Computed values

We ran RPBE ΔSCF on r2SCAN+rVV10 geometries on a C atom (bonded to H and 2 C, and to Ru of the surface; one of 3 alike) of intact adsorbed benzene on pristine ruthenium (0001) substrate (surface coverage 0.99 nm⁻²) (remark: not checked against measurements) and found that its core-level C 1s binding-energy shift (relative to C bonded to H and 2 C in gaseous C6H6, after adding the adsorbate-free surface's work function) is -1.13 eV.

We ran RPBE//r2SCAN+rVV10 on the reaction 1/2 Cl2(g) → Cl(surface) on rearranged form of bare C54-TiSi2(001), after adsorbing 11.5 Cl per nm² (1.57 nm² cell) (remark: not checked against measurements; a rebuilt layer, which a real surface needn't reach) and found that its mean reaction energy (from zero up to this coverage) is -1.72 eV and its mean reaction energy (from 7.7 per nm² up to this coverage) is -1.38 eV.